Computed values

Task: estimate the PET-OMAD-S (machine-learned potential) result for ZnGa4As4S (space group R3m, no. 160) (remark: without LO-TO splitting).
Answer: highest Γ-point phonon frequency 335 cm^-1

Q: What does GGA-PBEsol give for InVO4 (space group Cmcm)?
A: The B_0 is 82 GPa.
Experiment gives it a bulk modulus of 69 GPa (CrVO4-type).

Task: estimate the mTASK result for Hf2MnPd (space group Fm-3m, no. 225).
Answer: N(E) within ~0.2 eV of E_F 0.822 states/eV per atom and ⟨v_F⟩ 3.589 10⁵ m/s

Task: estimate the LDA result for RbKAg2Se2 (space group P-3m1) (remark: doubtful: the gap is so narrow that the bands may be inverted).
Answer: average electron effective mass 0.04 mₑ

Task: estimate the GGA-PBEsol result for Sc2O2Te (space group P-3m1, no. 164).
Answer: N(E) within ~0.2 eV of E_F 0.130 states/eV per atom

Task: estimate the HSE result for ordered Sr0.5Ca0.5InSn4 (space group C2/m, no. 12).
Answer: V/N 28.8 Å3/atom

Q: What does HSEsol give for Ta2CrIr (space group P4/mmm) (at 4 GPa) (remark: without LO-TO splitting)?
A: The highest Γ-point phonon frequency is 307 cm^-1.

Q: What does HSE12+SOC give for AgCuSb (space group F-43m, no. 216)?
A: The computed electronic band gap is 0.00 eV.

Q: What does GGA-PBEsol give for SrPdAg4 (space group P-6m2, no. 187) (lattice parameters set to SrPdCu4 values)?
A: The N(E) within ~0.2 eV of E_F is 0.228 states/eV per atom.

Task: estimate the RS-DDH result for CsSbCl6 (space group R-3, no. 148) (biaxially strained by +2.4% in the (0001) plane, cell otherwise fixed).
Answer: computed electronic band gap 4.89 eV

Q: What does HSE give for CsMgBr3 (space group P63/mmc, no. 194) (lattice parameters set to CsMgI3 values) (remark: without LO-TO splitting)?
A: The highest Γ-point phonon frequency is 273 cm^-1.

Q: What does r²SCAN give for Cu3In (space group Pm-3m, no. 221)?
A: The V/N is 13.8 Å3/atom.